Computed values

With r2SCAN on r2SCAN+rVV10 geometries, we obtain for a surface Zr atom (bonded to 6 O, and to Br of the adsorbate; 1.3 Å below the adsorbate-free surface's top heavy atom) beside reacted HBr (split into Br (on Zr) and H (on O)) on clean (-111)-oriented monoclinic ZrO2 surface (adsorption density 0.75 nm⁻²) (remark: other products may be lower) a Bader charge of Zr (ground state) of 2.61 e and a Bader charge of Zr (with the core hole, counting its charge) of 2.62 e.